formula	space group	system	theory	remark	result
cubic Rh<sub>3</sub>Ga	Pm-3m	(111) surface, 10.9 Å film	GGA-PBEsol	-	E<sub>surf</sub> 1.79 J/m2
tetragonal Ca<sub>4</sub>Au<sub>5</sub>In	P4/mmm	(110) surface, 5.0 Å film	HISS	doubtful: it includes the strain energy of another functional's geometry	E<sub>surf</sub> 0.55 J/m2
Ag2Au2AsF	Fdd2	-	GGA-PBEsol	-	B<sub>0</sub> 82 GPa
tetragonal Cs<sub>2</sub>HfBrI<sub>5</sub>	I4mm	Te dopant on a Br site, 1 in 4	r2SCAN meta-GGA	-	calculated widest band gap in the vicinity of the Fermi level 1.809 eV; calculated highest occupied to lowest unoccupied eigenvalue gap 0.000 eV
tetragonal HgZn<sub>2</sub>SSe<sub>2</sub>	I-4m2	neutral Se-on-S antisite defect, 30-atom cell, from the pure elements	WC	doubtful: it includes the strain energy of another functional's geometry	ΔE<sub>f</sub> 0.34 eV
hexagonal TaSn<sub>2</sub>	P6<sub>4</sub>22	(0001) surface, 12.3 Å film	HSEsol+SOC	-	density of states within about 0.2 eV of the Fermi energy 0.510 states/eV per atom
monoclinic Ti<sub>6</sub>FeCo	C2/m	-	MACE-MPA-0 (machine-learned potential)	-	volume 14.8 Å3/atom
tetragonal RbZn<sub>4</sub>As<sub>3</sub>	P4/mmm	neutral vacancy on the Rb sublattice, 32-atom cell	r2SCAN meta-GGA	doubtful: the result may have an error that comes from the set-up or the analysis	mean outward NN displacement Δr around the defect -0.008 Å
tetragonal YZrGe	I4/mmm	(001) surface, 7.9 Å film	r2SCAN meta-GGA	-	E<sub>surf</sub> 0.89 J/m2
Sc2ZrO	Cmmm	(100) surface, 9.5 Å film	r2SCAN+D3(BJ)-ATM	-	E<sub>surf</sub> 1.47 J/m2
Sr2Pt4AlGe3	P-4m2	Si substituting for Ge (4-fold site), 1 in 12	GGA-PBEsol	-	ΔE<sub>sub</sub> -0.32 eV
monoclinic AsSeCl	C2/m	two-dimensional crystal, 2 layers	DFT-LDA	-	VBM depth below vacuum 6.16 eV
trigonal Ca<sub>2</sub>Au<sub>2</sub>PSb	P3m1	(11-20) surface, 4.4 Å film	HSE06 hybrid DFT	-	electron affinity (EA) 2.78 eV
triclinic SnGeSe<sub>4</sub>	P1	Te dopant on a Se site (site 3 of 4), 1 in 24	DD-RSH-CAM	-	calculated widest band gap in the vicinity of the Fermi level 2.519 eV; calculated highest occupied to lowest unoccupied eigenvalue gap 2.519 eV
CdHg3S2TeSe	Amm2	-	HSE06 hybrid DFT	-	energy of mixing ΔE<sub>mix</sub> (reference states: CdHg<sub>3</sub>S<sub>2</sub>Te<sub>2</sub> and CdHg<sub>3</sub>S<sub>2</sub>Se<sub>2</sub>, both in space group Amm2) 15.68 meV per atom
hexagonal Y<sub>3</sub>Ni<sub>2</sub>AuIn<sub>3</sub>	P-62m	(10-10) surface, 19.5 Å film	vdW-DF2	-	work function Φ 3.80 eV